Computed values

Cs2MgPbAs2 [#115]
functional: HSE06
calculated E_gap: 0.0 eV